DFT results

Within HSE06 with spin-orbit coupling where it matters, averaged at 300 K, over all directions, PbI2 (Cccm) (carriers: holes) is found to have an average effective mass of holes with the HSE06 hybrid functional of 0.41 m_0.

ZnInGaP4H4 (P-421m) was studied in HSE06 with spin-orbit coupling where it matters, averaged at 300 K, over all directions, where its average effective mass of holes with the HSE06 hybrid functional equals 0.73 m_0.

orthorhombic Al₃AsS₃ (Pmn2₁) was studied in HSE06 with spin-orbit coupling where it matters, averaged at 300 K, over all directions, where its average effective mass of holes with the HSE06 hybrid functional equals 0.42 m_0.

Within HSE06 with spin-orbit coupling where it matters, averaged at 300 K, over all directions, cubic Mg₆N₂PSb (Fm3̄m) is found to have an average effective mass of holes with the HSE06 hybrid functional of 0.49 m_0.

Within HSE06 with spin-orbit coupling where it matters, averaged at 300 K, over all directions, Mg2Be6Te3Se5 (Pm) (carriers: holes) is found to have an average effective mass of holes with the HSE06 hybrid functional of 0.55 m_0.

Within HSE06 with spin-orbit coupling where it matters, averaged at 300 K, over all directions, monoclinic thallium scandium indium sulfide (Tl₄ScIn₃S₈) (Cc) (carriers: holes) is found to have an average effective mass of holes with the HSE06 hybrid functional of 1.43 m_0.

monoclinic Al₄PoSr₂Te₇ (C2) (carriers: holes) was studied in HSE06 with spin-orbit coupling where it matters, averaged at 300 K, over all directions, where its average effective mass of holes with the HSE06 hybrid functional equals 0.54 m_0.

Within HSE06 with spin-orbit coupling where it matters, averaged at 300 K, chalcopyrite copper aluminium ditelluride is found to have an average effective mass of holes with the HSE06 hybrid functional of 0.49 m_0.

monoclinic AgCl₃GaH₂Si₃ (C2/m) was studied in HSE06 with spin-orbit coupling where it matters, averaged at 300 K, over all directions, where its average effective mass of holes with the HSE06 hybrid functional equals 0.55 m_0.

orthorhombic ordered In₀.₅Al₀.₅N (Pna2₁) was studied in HSE06 with spin-orbit coupling where it matters, averaged at 300 K, over all directions, where its average effective mass of holes with the HSE06 hybrid functional equals 2.05 m_0.

Within HSE06 with spin-orbit coupling where it matters, averaged at 300 K, orthorhombic cadmium beryllium telluride (CdBeTe₂) (Pmc2₁) is found to have an average effective mass of holes with the HSE06 hybrid functional of 0.40 m_0.

chalcopyrite silver aluminum ditelluride was studied in HSE06 with spin-orbit coupling where it matters, averaged at 300 K, over all directions, where its average effective mass of holes with the HSE06 hybrid functional equals 0.51 m_0.

triclinic ordered In₁.₂₅Al₀.₇₅Te₃ (P1) (carriers: holes) was studied in HSE06 with spin-orbit coupling where it matters, averaged at 300 K, over all directions, where its average effective mass of holes with the HSE06 hybrid functional equals 0.52 m_0.

Within HSE06 with spin-orbit coupling where it matters, averaged at 300 K, over all directions, orthorhombic magnesium beryllium selenide (MgBe₃Se₄) (Amm2) is found to have an average effective mass of holes with the HSE06 hybrid functional of 0.66 m_0.

In3TaS4 (I-43m) was studied in HSE06 with spin-orbit coupling where it matters, averaged at 300 K, over all directions, where its average effective mass of holes with the HSE06 hybrid functional equals 2.96 m_0.

Within HSE06 with spin-orbit coupling where it matters, averaged at 300 K, over all directions, orthorhombic barium lead sulfide (BaPbS₂) (Amm2) (carriers: holes) is found to have an average effective mass of holes with the HSE06 hybrid functional of 0.58 m_0.

orthorhombic Be₃Se₂Te (Cmc2₁) (carriers: holes) was studied in HSE06 with spin-orbit coupling where it matters, averaged at 300 K, over all directions, where its average effective mass of holes with the HSE06 hybrid functional equals 0.55 m_0.